First-principles data

Task: estimate the DFT-HSE06 result for the Ni_{C} defect in silicon carbodiimide nitride (No. 41) (remark: this charge state isn't settled).
Answer: nearest-neighbor Ni-N distance (charge state -1) 1.67 angstrom, Δr(Ni) from the lattice site, q = -1 0.51 angstrom, nearest-neighbor Ni-N distance (charge state -2) 1.67 angstrom, Δr(Ni) from the lattice site, q = -2 0.61 angstrom, nearest-neighbor Ni-N distance (charge state -3) 1.75 angstrom and Δr(Ni) from the lattice site, q = -3 0.65 angstrom